Calculated properties

Compound & Space group & System & Theory & Remark & Result \\
\hline
interstitial H atom at the Al3Sc(111) / N-terminated wz-AlN(000-1) coincidence heterointerface & - & 1 solute per 1.16 nm², 4:13 surface unit cell match, twist angle 13.9°, AlN strain 3.2% and 3.2% & GGA-PBEsol & not checked against measurements; an idealized interface, with no sites tried inside the AlN & most negative segregation energy from an interstitial site in bulk Al3Sc (negative if segregation is favoured) -0.95 eV \\
additional antimony atom in the amorphous Cu50Ta50 matrix & - & geometry-optimized from the largest cavities, site average & r²SCAN & not checked against measurements; a learned potential made the glass & solution energy with bulk antimony as the reference state 0.63 eV; solution energy at the saddle point of the lowest-barrier hop, relative to bulk Sb 1.76 eV \\
AbA–BcB stacking of bilayer MoSSe with its S-Mo-Se sheets in S-to-S contact & - & compressed along the stacking direction at 1 GPa, stacking written bottom first, anions in caps & rev-vdW-DF2 & not checked against measurements; sensitive to the choice of valence shells & distance from the top atomic plane of the lower layer to the bottom atomic plane of the upper layer 2.867 angstrom \\
fluorinated monoclinic HfO2(-111), with 18.3 F per nm² & - & one impact of a neutral 25 eV Ar atom, incident at 55° from the normal, on a line that passes 1.85 Å from F 1.2 Å above the top and 0.91 Å from F 0.9 Å above the top, slab at 0 K, depths below the host's highest atom, negative above it & r2SCAN molecular dynamics & the total energy wasn't well conserved; one trajectory, not a mean & total kinetic energy of the slab atoms after 1.2 fs 0.00 eV; total kinetic energy of the slab atoms after 7.1 fs 0.00 eV; total kinetic energy of the slab atoms after 13 fs 0.00 eV; total kinetic energy of the slab atoms after 18.9 fs 0.00 eV; total kinetic energy of the slab atoms after 24.8 fs 0.00 eV; total kinetic energy of the slab atoms after 30.8 fs 0.04 eV \\
BH3* → BH2* + H* step on an Rh(111) slab with 2.5 Me-amd per nm² already adsorbed & - & 1.57 nm² cell, Me-amd: N,N'-dimethylacetamidinate & harmonic transition-state theory on RPBE//rev-vdW-DF2 & any barrier to entering the layer is left out & common logarithm of the reaction probability per surface collision from the gas phase at 300 °C, layer blocking not included 0.0 \\
rutile TiO2 & P42/mnm & Tc on Ti's site, net spin 3 μB at charge 0 and 2 μB at charge -1 & DD-r2SCAN & depends on the cell's size; the host also self-traps holes; such values missed their lab check & emission linewidth at 0 K for hole capture by the -1 charge state 0.50 eV \\
ordered In0.75Al0.25As & P-43m & palladium incorporated on the aluminum sublattice, alloy with an ordered atomic arrangement & HSE & - & d_NN(Pd–As) at q = +1 2.42 angstrom; distance of the Pd atom from the lattice site, charge +1 0.24 angstrom; d_NN(Pd–As) at q = -1 2.46 angstrom; distance of the Pd atom from the lattice site, charge -1 0.16 angstrom \\
NiAl & Pm-3m & osmium incorporated on the nickel sublattice, element-rich limits at μ_i = μ_i(pure element) or where a vacancy formation energy reaches zero, other compounds neglected & optB86b-vdW on r2SCAN geometries & not checked against measurements & Os impurity formation energy in the Ni-rich limit, referenced to bulk Os 0.63 eV; Os impurity formation energy in the Al-rich limit, referenced to bulk Os -0.44 eV \\
a-In–Ga–Zn–O with cation ratio In:Ga:Zn = 3:2:1 & - & Zn atom (bonded to 4 O at 1.93 to 2.05 Å), quenched structure 7, no defects & r2SCAN with semicore states & such values missed their lab check; a learned potential made the glass & electric quadrupole interaction constant C_Q(⁶⁷Zn) 33.0 MHz \\
argutite (GeO2) & - & defect pair of aluminum incorporated on the germanium sublattice and aluminum incorporated on the germanium sublattice, net charge 0, S = 1 spin state, roughly Cs-symmetric & PBEsol on HSE06 geometries & not a gapped ground state in this method & net unpaired spin on all aluminum atoms combined -0.01 electrons; net unpaired spin on all germanium atoms combined -0.05 electrons; net unpaired spin on all oxygen atoms combined 2.06 electrons \\
TaCl5 adsorbed on bare TiN(111), ending in Ti & - & coverage 1.08 per nm², intact & r2SCAN+rVV10 & the program warned about an electronic state; may include a change of the slab's magnetic state; the slab's magnetism is unchecked; the slab's magnetism is probably much exaggerated; at best metastable, as a reacted form is lower in r2SCAN+rVV10 & surface preparation energy (distortion to the adsorption geometry) 0.21 eV; energy cost of distorting the adsorbate from its free geometry to its adsorbed geometry 1.90 eV; interaction energy of the strained adsorbate and surface in the distortion/interaction analysis -8.13 eV; nonlocal dispersion contribution to the adsorption energy -0.82 eV; adsorption ΔZPE 0.01 eV; largest harmonic wavenumber of the adsorbed species 334 cm^-1 \\
amorphous Ga-Zn oxide (Ga:Zn = 1:2) & - & O atom (bonded to 1 Ga and 2 Zn; 3.58 Å from the defect) at interstitial H (charge +1; as a hydroxyl; nearest metals Zn at 2.4 Å, Ga at 2.4 Å, Zn at 2.5 Å, Zn at 2.7 Å and Ga at 2.9 Å) & r²SCAN & such values missed their lab check; a learned potential made the glass & oxygen-17 quadrupolar coupling C_Q 5.76 MHz; EFG asymmetry parameter η 0.49 \\
originally bare Cu2O(111) in which 0.8 O per nm² were replaced by 2 Cl apiece & - & 1.24 nm² surface cell & r2SCAN+rVV10 & a rebuilt layer, which a real surface needn't reach; its electronic state is in doubt & change in the vacuum level from the unmodified surface, with potentials aligned deep in the slab 0.27 eV \\
gaseous WCl3Br & - & name: bromotrichlorotungsten & binary-encounter-Bethe (BEB) theory on G0W0 levels//ωB97X-D3(BJ) & not checked against measurements & total electron ionization cross section at 70 eV 19.5 Å²; total electron ionization cross section at 100 eV 18.5 Å²; total electron ionization cross section at 200 eV 14.2 Å²; total electron ionization cross section at 500 eV 8.12 Å²; total electron ionization cross section at 1000 eV 4.86 Å² \\
F/Mo(100) at a coverage of 7.6 atoms/nm² & - & recoil ejection of MoF from the surface, outward-normal kick to the whole MoF group incl. shared ligands, 9 Mo-Mo, 1 Mo-F and 1 F-Mo bonds to the surface, Mo 1.52 Å below the highest atom, 0.79 nm² cell, 0 K, single trajectory at 8.575 eV recoil & r2SCAN molecular dynamics & - & MoF kinetic energy perpendicular to the surface at 165.95 fs 1.13 eV; MoF kinetic energy perpendicular to the surface at 201.91 fs 0.88 eV; MoF kinetic energy perpendicular to the surface at 244.41 fs 0.75 eV \\
one Sb interstitial in carbon-doped oxide (SiCOH) with a methyl-to-Si ratio of 1/3 & - & q = 0, mean over supercells & r2SCAN+rVV10 on r2SCAN geometries & not checked against measurements; the glass is a bond-switching model & overall barrier to travel 10 Å from the most stable position 2.21 eV \\